P63/mmc MoS2(0001) on P42/mnm SnO2(101)
functional: r2SCAN+rVV10
W_sep: 0.45 J/m2
minimum interfacial distance: 2.88 Å
interfacial dipole energy: -0.57 eV

P-4m2 Ga2AsP(112) [zincblende (110)] on P-4m2 Si3Ge(112) [diamond structure (110)]
functional: r2SCAN+rVV10
remark: not checked against measurements
valence band step from Si₃Ge to Ga₂AsP: -0.31 eV
conduction band step from Si₃Ge to Ga₂AsP: 0.63 eV